compound & symmetry & system & functional & result \\
\hline
orthorhombic VAlO3 & Pnma, no. 62 & - & PBE & largest spin moment on one atom 2.213 μB \\
IrAg3 & Pmm2 & on the lattice of CoAg3 & PBE & density of states within about 0.2 eV of the Fermi level 0.797 states/eV per atom \\
tetragonal Ba2La2MnO6 & I4/mmm, no. 139 & -1.5% uniaxial deformation along [110] & MACE-MPA-0 (machine-learned potential) & volume 17.5 Å³ per atom \\
rhombohedral HfZr2V2N5 & R-3m, no. 166 & - & PBEsol & volume 10.4 Å³ per atom \\